HfTaC2 (R-3m) / PBE / N(E) within ~0.4 eV of E<sub>F</sub>: 0.263 states/eV per atom